Computed values

Ca2Ni3CuSi2 [P3m1]; PET-OMat-S (machine-learned potential); lowest ω_opt(Γ) (< 0 if imaginary): 54.93 cm^-1
LaAs2 [P2_1/c], (010) facet, film thickness 13.7 Å; PET-MAD-S 1.6+D3(BJ) (machine-learned potential); surface energy per unit area: 0.97 J m-2
Ti2Al5 [I4/mmm], neutral Al-on-Ti antisite, 35-atom cell, Ti-rich; DFT-PBEsol; energy of formation: -0.26 eV
RuCd2C6N6 [P-31m]; DFT-HSE06; cell length a: 6.397 Å; unit-cell edge length c: 6.599 Å
ordered AgGaS0.5Se1.5 [C2], (100) facet, film thickness 5.4 Å; DFT-HSE06; calculated lowest direct band-gap energy E_dir: 2.603 eV
Pd4Au3 [Immm], (010) surface, 9.9 Å film; r2SCAN+D3(BJ)-ATM; average DOS within approximately ±0.2 eV of the Fermi level: 1.087 states/eV per atom
Rb3LaCl6 [C2/m]; DFT-PBEsol; heat of formation: -2.19 eV atom⁻¹
TiPdIn [P-62m]; MACE-MPA-0 (machine-learned potential); heat of formation: -0.42 eV atom⁻¹
Ca4MgTe5 [Immm]; optB88-vdW; heat of formation: -1.64 eV atom⁻¹
Mn2CoAl [F-43m], As_{Co}, 1 out of 8; DFT-HSE06 (remark: doubtful: the run may have ended in a false, metastable or unconverged electronic or spin state); total magnetic moment per cell: 70 Bohr magnetons; max. atomic spin moment ms: 3.973 Bohr magnetons
V5RuGa2 [P-4m2], Fe_{V} (site 1 of 2), 1 out of 20; vdW-DF2; average DOS within approximately ±0.4 eV of the Fermi level: 1.048 states/eV per atom
Nb10C7 [C2/m], (010) facet, film thickness 15.5 Å; DFT-r2SCAN; work function φ: 3.36 eV
Fe5Ni3 [R3m]; PBEsol+DMFT; largest local d moment surviving at long times in the paramagnet: 2.045 Bohr magnetons; max. instantaneous d moment: 2.479 Bohr magnetons
Cu11Al [P-62m], (10-10) facet, film thickness 3.8 Å; BEEF-vdW; average DOS within approximately ±0.2 eV of the Fermi level: 0.349 states/eV per atom
orthorhombic Bi2SiO5 [Cmc2_1], Ga_{Si}, 1 out of 4; evGW0@r2SCAN; calculated largest spacing between adjacent energy levels near the Fermi level: 2.321 eV; calculated electronic gap between occupied and empty levels: 1.697 eV
TiW3 [Immm], (010) facet, film thickness 8.9 Å; DFT-HSE06; work function φ: 4.86 eV
Au2SnBi, (001)-oriented slab, thickness ≈ 8 Å, indexed as {10-10} in the underlying hexagonal cell; DFT-HSE06; average DOS within approximately ±0.2 eV of the Fermi level: 0.306 states/eV per atom
ordered CdSe0.5Te0.5 [Pmc2_1], S_{Se}, 1 out of 8; r2SCAN+D3(BJ)-ATM; calculated largest spacing between adjacent energy levels near the Fermi level: 1.031 eV; calculated electronic gap between occupied and empty levels: 1.031 eV
InAl2P2As, (100)-oriented slab, film thickness ~8 Å, plane indexed on the ordered lattice, N replacing the outermost As atoms; DFT-PBEsol; IP: 5.24 eV
V2Co5Ni [I4/mmm]; RPA@PBEsol (remark: doubtful: it includes the strain energy of another functional's geometry); heat of formation: -0.11 eV atom⁻¹
Cu3Au-type Ni3Sn, rhenium at the tin position, 1 in 8; r2SCAN+SOC; ΔE_sub: 0.82 eV
Ta6AuSb [P-4m2]; SevenNet-l3i5 (machine-learned potential); c44: 34.77 GPa; maximum zone-centre phonon frequency ω_max of the modelled cell: 194.7 cm^-1; Voigt-Reuss-Hill Poisson ratio ν_VRH: 0.374; speed of sound (longitudinal, polycrystalline): 4.047 km s⁻¹; speed of sound (shear waves, polycrystal): 1.816 km s⁻¹; elastic Debye temperature θD: 230.9 K
AlP3, (10-11)-oriented slab, about 10 Å thick, with germanium in place of the outermost aluminum; DFT (LDA); average DOS within approximately ±0.2 eV of the Fermi level: 0.272 states/eV per atom
Ti5Se8 [C2/m], S_{Se} (site 3 of 3), 1 out of 16; r2SCAN+SOC (remark: doubtful: it includes the strain energy of another functional's geometry); ΔE_sub: -0.43 eV